Calculated properties

crystal; symmetry; case; functional; result
FeCo4; P-3m1; Ru at the Fe position, Ru doping level: 25%; r2SCAN; "D(E) averaged from about 0.4 eV below to about 0.4 eV above EF 0.791 states/eV per atom; spin polarization near EF -58.79 %; total magnetization of the cell 36.31 μ_B; largest local magnetic moment (spin contribution) 2.865 μ_B"
ordered Hg0.25Zn0.75S0.75Se0.25; R3m; -; Stillinger-Weber (force field); volume per atom 21.8 Å³ per atom